Computed values

Calculations on rhombohedral GaZn<sub>2</sub>Au in R3m, #160 with r²SCAN yield a mean atomic volume of 17.4 Å^3/atom.